baddeleyite (zirconium dioxide), Si replacing Zr complexed with Sr replacing Zr, charge -1, spin 1/2, about C1 symmetry, nucleus: O with 3 Zr at 2.03 to 2.14 Å, 2.68 Å from the atom with the most spin / PBEsol on HSE06 geometries (remark: this charge is never the stable one) / Fermi contact hyperfine coupling a_iso of ¹⁷O -5.64 MHz / ¹⁷O anisotropic HFCC A_aniso (A∥ = A_iso + 2A_aniso) -7.79 MHz / C_Q(¹⁷O) -0.47 MHz / N↑ − N↓ in the atom's Voronoi cell 0.050 electrons
gas-phase dissociation HfI(NMe2)2⁺ → HfI(NMe2) + NMe2⁺ (rearranged) / ωB97M-V//ωB97X-D3(BJ) (remark: not checked against measurements) / fragmentation energy at 0 K 3.71 eV
β-Ga2O3 (C2/m), Zn on Ga's site next to Zn on Ga's site, in its lowest form at each charge / HSE (remark: the pair may not be bound; the supercell may bias an open shell's anisotropy; its two charges lie on unlike sites or axes; not checked against measurements) / ε(-1/-2) − E_VBM at ΔV/V = -1.5% (hydrostatic) 1.704 eV / ε(-1/-2) − E_VBM at ΔV/V = +1.5% (hydrostatic) 1.718 eV / thermodynamic transition level ε(-1/-2) relative to the valence band maximum under -2% biaxial strain in the (001) plane 1.674 eV / thermodynamic transition level ε(-1/-2) relative to the valence band maximum under +2% biaxial strain in the (001) plane 1.670 eV / (-1/-2) charge transition level above the VBM at -1% strain under uniaxial stress along [100] 1.680 eV / (-1/-2) charge transition level above the VBM at +1% strain under uniaxial stress along [100] 1.741 eV
amorphous In-Ga-Zn oxide (In:Ga:Zn = 1:3:6), Ga atom (bonded to 4 O; to 5 O without the defect; 2.17 Å from the defect) at an O vacancy (charge +2; the missing O was bonded to 1 In, 1 Ga and 2 Zn; nearest metals Ga at 2.2 Å, Zn at 2.2 Å, Zn at 2.3 Å, In at 2.5 Å and Zn at 2.9 Å) / HSE06 on r2SCAN geometries (remark: such values missed their lab check; a learned potential made the glass) / ⁷¹Ga C_Q 21.8 MHz
reactant complex of the gas-phase protolysis ScCp2Cl + CH3OH → Sc(CH3O)Cp2 + HCl, singlet / ωB97X-D3(BJ) / ΔS with respect to the free reactants at 298 K and 1 bar -172.8 J/(mol K) / q_Hirshfeld (first reactant fragment) -0.18 e
three-N-backbonded Ga dangling bond plus OH near the interface between Si3N4 and the polar faces of GaN, 0.6 Å into the GaN from interface 1, the Ga face, (0001), of GaN against Si3N4 / r²SCAN (remark: one site in one model; the defect moves or rebonds away from this site; the site was built around H, so may be tight; a lower structure may be missing; the passivant also bonds to other atoms; its depth differs with its charge; not checked against measurements) / ΔE_b (positive if bound) relative to a free OH radical for E_F = E_CBM(GaN) 4.75 eV
the gas-phase ligand exchange Co(acac)2 + SiH(CH3)3 → CoH(acac) + Si(CH3)3(OC(CH3)(CHC(CH3)(O))), acac: acetylacetonate / r2SCAN-D4//ωB97X-D3(BJ) (remark: not checked against measurements; the saddle lies below the separated products) / transition-state enthalpy relative to the free reactants at 298 K for the quartet pathway 83.8 kJ/mol
hydroxylated wurtzite ZnO(0001), with 5.6 bridging OH per nm², surface Zn atom (bonded to 4 O; 1.3 Å below the adsorbate-free surface's top heavy atom; one of 4 alike) beside reacted GaEt3 (split into C4H10Ga (on O) and C2H5 (on Zn)), coverage 0.92 per nm² / r2SCAN+rVV10 (remark: the slab has an unscreened polarization field; other products may be lower) / minimum Zn–O bond length 1.96 angstrom / maximum bond distance r_max(Zn–O) 2.05 angstrom
vertically stacked bilayer of ZrSSe over HfSe2 (ZrSSe ordered S-Zr-Se from below) in AbC CbA stacking, sites lettered from the bottom, anions in capitals, strained to a common lattice / rev-vdW-DF2 (remark: not checked against measurements) / electrostatic potential jump from the vacuum below to the vacuum above -116.5 mV
Cl-covered monoclinic HfO2(-111), 9.2 Cl atoms/nm², ligand transfer Cl* + Hacac → acac* + HCl, which hands acac to a top Hf atom (originally bonded to 4 O and 3 Cl), 1.31 nm² cell / rev-vdW-DF2//r2SCAN+rVV10 (remark: not checked against measurements; a far lower form of the product probably exists; includes the strain of a crowded layer) / reaction energy from the separated reactants to the separated products 0.32 eV / reaction energy from the separated reactants to the adsorbed products, before desorption -0.03 eV / energy of the desorbed gaseous product relative to its adsorbed state 0.35 eV
4H-silicon carbide (P6_3mc, no. 186), Cl replacing C complexed with vanadium replacing Si, 4H polytype, charge -1, spin 3/2, on the hexagonal site of C and the hexagonal site of Si, about Cs symmetry, nucleus: Cl with 2 Si at 2.19 to 2.20 Å and 1 V at 2.34 Å, part of the defect, 2.34 Å from the atom with the most spin / HSE (remark: the isotropic part lacks core polarization; in a test radical the isotropic part was over 25% off the all-electron value) / chlorine-35 hyperfine interaction principal value closest to zero 5.88 MHz / ³⁵Cl principal hyperfine coupling constant of intermediate magnitude 6.16 MHz / largest-magnitude principal component of A(³⁵Cl) 7.67 MHz
pristine (111) facet of Al, ordered monolayer of the amine C6H7N (R-NH2 → RNH2*, R = phenyl), 3.63 molecules per nm², 1 per cell / rev-vdW-DF2 (remark: not checked against measurements) / work function Φ of the uncoated substrate 4.25 eV
Ti in place of Si at the Σ3 (112)[1-10] symmetric tilt boundary of CaF2-structure CoSi2, substituting for Si 2.2 Å from the boundary plane, one solute atom per 1.04 nm² / r²SCAN (remark: not checked against measurements) / impurity segregation energy with respect to a substitutional lattice site in bulk CoSi2 (negative if bound) -0.25 eV
reaction SiCl4* → SiCl3* + Cl* on Ni-terminated δ-Ni2Si(100) (axes b < a < c) precovered with 5.7 Cl per nm², 1.05 nm² cell / r2SCAN+rVV10//rev-vdW-DF2 (remark: the same calculation in rev-vdW-DF2 missed its lab check on clean surfaces' barriers; DFT didn't follow the whole path) / barrier height from the adsorbed reactant to the transition state 0.77 eV
CuAu-I ordered InGaAs2 (P-4m2), As on Ga's site, net spin 1 μB at charge +1 and 0 μB at charge 0 / DD-r2SCAN (remark: such barriers missed their lab check, and real ones can be far lower) / classical electron-capture energy barrier from the crossing of the configuration-coordinate curves, initial charge +1 0.00 eV / Marcus barrier for electron capture in charge state +1 0.00 eV / height of the crossing point above the initial-state minimum in the configuration coordinate diagram, hole capture at q = 0 0.40 eV / nonradiative hole capture barrier in the Marcus approximation, charge state 0 before capture 0.36 eV
Si–N bond cleavage in the silicon nitride cluster model Si(OH)2F-NHSiH3 by two HF molecules in aqueous solution, 3 further explicit waters, etchant at 1 mol/L, its parts already together, associative path / PBE0-D3(BJ)/SMD//B3LYP-D4 (remark: this method missed its lab check) / relative Gibbs energy of the pre-reactive complex (25 °C, separated reactants as zero) 14.9 kJ/mol / Gibbs energy of activation Δ‡G for TS1 measured from the isolated reactants (formation of the Si-F bond, 25 °C) 46.8 kJ/mol / free energy of the adduct intermediate relative to the isolated reactants at 25 °C -9.1 kJ/mol / relative free energy of TS2 at 25 °C (Si-N cleavage, separated reactants taken as zero) 2.4 kJ/mol / Gibbs free energy of the product complex relative to the separated reactants at 25 °C -52.3 kJ/mol
α-AlF3(01-12) at the pentacoordinated surface site, reaction Al(CH3COO)3* → Al vacancy + Al(CH3COO)3(g) at a top Al atom (originally bonded to 5 F), 1.92 nm² cell / ωB97M-V//r2SCAN+rVV10 (remark: not checked against measurements; a state may be metastable) / energy to desorb the etch product 5.73 eV
zinc-blende CdTe (F-43m), Ag on Cd's site next to interstitial H, charge 0, atom: Te with 1 Ag at 2.72 Å and 3 Cd at 2.81 to 2.82 Å, 2.7 Å from the defect / r2SCAN ΔSCF (remark: such values missed their lab check, which had only other elements) / Te 3d core-level shift relative to the perfect crystal -0.15 eV / Te 3d initial-state CLS vs. defect-free bulk -0.15 eV / screening contribution to the Te 3d binding-energy shift with respect to the pristine crystal 0.00 eV
pristine (111) facet of Pt, ordered monolayer of the thiol C6H5F9S (R-SH → RS* + ½ H2, R = 1H,1H,2H,2H-perfluorohexyl), 3.75 molecules per nm², 1 per cell / r2SCAN+rVV10 on rev-vdW-DF2 geometries (remark: not checked against measurements) / ΔE_rxn per molecule (vs uncoated surface + gas, negative if favourable) -2.33 eV / work function Φ of the uncoated substrate 5.82 eV
amorphous In-Ga-Zn-O (In:Ga:Zn = 1:1:4), Zn atom (bonded to 4 O at 1.99 to 2.06 Å), defect-free, quenched sample 6 / r2SCAN with semicore states (remark: such values missed their lab check; a learned potential made the glass) / ⁶⁷Zn C_Q -16.3 MHz
clean C54-TiSi2(001) slab, surface Si atom (bonded to 4 Ti and 3 Si, and to N of the adsorbate; 0.1 Å below the adsorbate-free surface's top heavy atom) beside intact adsorbed NH, coverage 0.64 per nm² / r2SCAN ΔSCF on r2SCAN+rVV10 geometries (remark: its lab check passed, but had no case like this; the thin slab distorts; the surface is metastable, as it has a lower form) / Si 2p3/2 core-level binding energy relative to E_F (calibrated against one experimental peak) 99.85 eV / XPS chemical shift of Si 2p3/2 from the substrate component 0.88 eV / Si 2p3/2 CLS in the initial-state approximation, relative to the substrate peak 0.83 eV / final-state relaxation term in BE(Si 2p3/2) − BE(substrate Si 2p3/2) 0.05 eV
clean GaAs(001)-c(4×4)β, strained by −3.0% in its plane, neutral P atom on As's site, 1.20 nm² cell / r2SCAN+rVV10 / mean P–host bond length with P in the top atomic layer 2.39 angstrom / mean length of the P atom's bonds to the host (in the second atomic layer (a fourfold site next to two anions)) 2.38 Å / mean length of the P atom's bonds to the host (in the second atomic layer (a threefold site next to one anion)) 2.34 Å / average P bond length to host neighbours, 4th atomic layer 2.33 angstrom / average bond length between a P atom in the sixth atomic layer and its host neighbors 2.35 angstrom / mean length of the P atom's bonds to the host (in the eighth atomic layer) 2.35 Å
h-BN (P63/mmc), Si on B's site next to a vacancy of B, at the measured lattice, charge -3, spin 1/2, about C1 symmetry, nucleus: N with 2 B at 1.41 to 1.45 Å and 1 Si at 1.71 Å, 1.71 Å from the atom with the most spin / PBEsol on HSE06 geometries / isotropic hyperfine parameter A_iso of ¹⁴N 3.88 MHz / dipolar hyperfine coupling T of ¹⁴N (A∥ = A_iso + 2T) 1.69 MHz / N↑ − N↓ in the atom's Voronoi cell 0.031 electrons
bare (0001) surface of α-Al2O3, band of the antisymmetric Si-C stretch of CH3 bonded to Si (mixed with the rock of CH3 bonded to Si; 2 modes per cell) at the reacting site after the step SiMe3(NMe2) → SiMe3* + NMe2*, 1.4 nm² cell / GGA-PBEsol (remark: other bonds also changed, which the equation doesn't show; the product may have lower forms) / avg. bond length (stretching bonds) 1.865 angstrom